Calculations on GaAl2P2Sb (I-4m2) with HLE17 (remark: doubtful) yield an effective mass of electrons of 0.18 m_0.